Compound, Symmetry, System, Theory, Remark, Result
CaInLaLi, #215, -, GGA-PBEsol, -, density of electronic states g(E) within roughly 0.4 eV on either side of the Fermi level 0.892 states/eV per atom; energy difference ΔE with respect to the F-43m ordered configuration 25.77 meV atom⁻¹
Co₂Mn₂Y, #139, "(110) biaxial strain, ε = +1%", r²SCAN, doubtful, lattice parameter along the a axis 3.918 Å; lattice parameter c 10.26 Å; ρ 6.680 g/cm³; avg. NN distance rNN 2.443 Å; distance from yttrium to the closest atom in its first coordination shell 2.954 Å; longest Y bond length in the first coordination shell 3.227 Å